Calculated properties

Calculations on ScIn2S4 (R-3m, No. 166) with linear response in r2SCAN yield an electron-phonon mass enhancement parameter λ at the r2SCAN level of 1.12.
Calculations on Nb3Fe20B6 (Fm-3m, No. 225) with DFT-r2SCAN yield a bulk modulus B0 of 207 GPa.
With Eliashberg theory (on r2SCAN's linear response, with PBEsol's spin-orbit correction), we obtain for GaSnO2 (R-3m) a Sommerfeld coefficient γ (r2SCAN, SOC-corrected where applicable) of 1.32 mJ/(mol K²), a r2SCAN superconducting critical temperature from the anisotropic Eliashberg equations with any spin–orbit coupling (SOC) correction applied of 0.3 K, an electron-phonon coupling constant of 0.37, a superconducting transition temperature from isotropic Eliashberg theory of 0.1 K, a clean-limit λL (r2SCAN, SOC-corrected where applicable) of 35 nm and a clean-limit coherence length (r2SCAN, with any SOC correction) of 9885 nm.
Calculations on Y4Zr3O12 (P-1, No. 2) with AMSET without the carriers' screening of phonons (r2SCAN's bands fitted to HSE06's, with spin-orbit coupling) yield a relative contribution of polar optical phonons to electron scattering in the pure crystal at 900 K of 98 %, an n-type power factor anisotropy at 900 K (AMSET, best-axis peak over worst-axis value at the same doping) of 2.2, an AMSET-calculated best-axis power factor (PF) at 900 K, maximized over electron concentration of 2.0 μW/(cm K²), an AMSET n-type conductivity at 900 K for n = 10¹⁹ cm⁻³ of 1 S/cm and an electron mobility at n = 10¹⁹ cm⁻³ and 900 K (AMSET) of 1 cm²/(V s).
Calculations on ScPdGa (Pnma, No. 62) with G0W0 from r2SCAN yield a τe at 2 eV (G₀W₀) of 5.2 fs, an electron inelastic mean free path λ at 2 eV in the G0W0 approximation of 1.0 nm, an electron inelastic mean free path λ at 5 eV in the G0W0 approximation of 0.3 nm, a τh at 2 eV (G₀W₀) of 5.2 fs and a hole IMFP at 2 eV (G0W0) of 2.2 nm.
Calculations on a (10-11)-oriented LuMn6AlGe5 surface (P6mm, No. 183) with DFT-r2SCAN yield a surface energy of 1.41 J m⁻².
With DD-RSH-CAM with spin-orbit coupling, we obtain for Ag2GaBSe4 (I-4, No. 82) a computed bandgap of 2.28 eV.
Calculations on Ba3(BO3)P (P63/mmc) with DFT-HSE06 yield a computed min. direct gap of 2.50 eV.
With r2SCAN+rVV10, we obtain for Zn5Al2S8 (I-4m2, No. 119) a V/N of 19.8 Å³/atom.
Calculations on Ho3Cu4Ge4 (Immm, No. 71) with DFT-r2SCAN yield an E_form of -0.70 eV per atom.
With DFT-r2SCAN, we obtain for Ga2GeTe (I-42d, No. 122) (temperature: 900, carriers: electrons, doping: 19) a relative contribution of polar optical phonons to electron scattering in the pure crystal at 900 K of 75 %, an intrinsic electron–polar-phonon scattering rate at 900 K of 26.2 per ps, an AMSET n-type conductivity at 900 K for n = 10¹⁹ cm⁻³ of 403 S/cm, an electron deformation potential of 7.9 eV, an ε∞ used in AMSET of 13.8 and a relative permittivity εr (static, AMSET input) of 16.5.
With r2SCAN+U, we obtain for K2NiF4-type Sr2MnO4 a crystal density of 5.45 g cm⁻³ and an energy relative to competing phases of -6 meV per atom.
Calculations on Y4Mg3Sn (Im-3m, No. 229) with DFT-r2SCAN yield a computed bandgap of 0.00 eV.
Calculations on CaCu4Al8 (I4/mmm) with G0W0 from r2SCAN yield a τe at 2 eV (G₀W₀) of 14.4 fs, an electron inelastic mean free path λ at 2 eV in the G0W0 approximation of 11.6 nm, an electron inelastic mean free path λ at 5 eV in the G0W0 approximation of 1.5 nm, a τh at 2 eV (G₀W₀) of 16.7 fs and a hole IMFP at 2 eV (G0W0) of 9.5 nm.
With r2SCAN+D4, we obtain for LaLuPt (P4/nmm, No. 129) an E_form of -0.96 eV per atom.
With r2SCAN+rVV10, from the optical spectrum, we obtain for CrPt5 (Cmmm) an ωp,intra of 4.68 eV.
With DFT-HSE06, we obtain for K2Er2B2SeO10 (P2_1/c, No. 14) (remark: 4f levels left out) a computed min. direct gap of 4.33 eV.
Calculations on SrNb6O16 (Amm2, No. 38) with r2SCANh yield a computed bandgap of 3.02 eV.
With r2SCAN, at 300 K with vibrations, we obtain for ordered InAs0.25P0.75 (Amm2, No. 38) a V(300 K) from r2SCAN with phonon contributions of 26.58 Å³/atom.
With DFT-HSE06, we obtain for Li2SnN2 (P-3m1) a computed min. direct gap of 3.58 eV, a computed E_gap with SO coupling of 3.32 eV, a crystal density of 5.41 g cm⁻³ and an energy relative to competing phases of -9 meV per atom.
Calculations on Mg6ZnMnO8 (P4/mmm, No. 123) with r2SCAN+U yield an E_form of -2.72 eV per atom.
Calculations on a (102)-oriented IrCu2Al7 surface (P4/mnc, No. 128) with DFT-r2SCAN yield a surface energy of 1.49 J m⁻².
Calculations on Zn2GeS4 (I-42m) with DFT-HSE06 yield a computed bandgap of 3.62 eV.
Calculations on a (110)-oriented MnGa4 surface (Im-3m, No. 229) with DFT-r2SCAN yield a surface energy of 1.31 J m⁻².
With DFT-r2SCAN, we obtain for MgTi3N4 (R-3m, No. 166) a lowest plasma energy Ep over electric-field directions of 2.43 eV, a middle principal plasma frequency normalised by the highest of 1, a solar absorptance of a flat surface of 47 %, a T_vis (daylight, 10 nm thick film) of 74 %, a plasmonic quality factor −ε1/ε2 at 633 nm of 0.29 and a reflectance R at λ = 633 nm of 28 %.
With G0W0 from r2SCAN, we obtain for Y3Ag (Pnma, No. 62) a τe at 2 eV (G₀W₀) of 2.98 fs, an electron inelastic mean free path λ at 2 eV in the G0W0 approximation of 0.5 nm, an electron inelastic mean free path λ at 5 eV in the G0W0 approximation of 0.2 nm, a τh at 2 eV (G₀W₀) of 1.9 fs and a hole IMFP at 2 eV (G0W0) of 0.5 nm.
With DFT-r2SCAN, we obtain for a (01-12)-oriented Ta4Ru surface (R-3m, No. 166) a surface energy of 2.93 J m⁻².
Calculations on InF3 (R-3c, No. 167) with DFT-HSE06 yield a HSE06 BTE lattice thermal conductivity κL in the best-conducting direction at 300 K of 3.49 W/m·K.
Calculations on Mg2CdZnSe4 (I-42m, No. 121) (temperature: 300) with Boltzmann equation in r2SCAN+rVV10 yield a direction-averaged lattice contribution to the thermal conductivity at 300 K from Boltzmann transport theory at the r2SCAN level of 7.19 W/m·K, a lowest principal lattice thermal conductivity at 300 K from the phonon Boltzmann equation with r2SCAN force constants of 6.29 W/m·K, a lattice thermal conductivity anisotropy ratio κ_max/κ_min at 300 K (BTE, r2SCAN) of 1.21 and a mean phonon Γ/ω (r2SCAN+vdW, 300 K) of 0.9 %.
Calculations on Ca2Bi10O17 (P1, No. 1) with r2SCAN+rVV10 yield a highest pure quadrupole resonance frequency of bismuth-209 of 136.0 MHz.
With DFT-r2SCAN, we obtain for Er2PdGa3 (Cm) a G of 51 GPa and a Young's modulus (Y) of 129 GPa.
Calculations on wurtzite CdSe (P6_3mc, No. 186) with phonons at Γ and the response to a field (r2SCAN) yield a relative permittivity εr (static, AMSET input) of 9.8 and an effective phonon energy for polar optical scattering of 25 meV.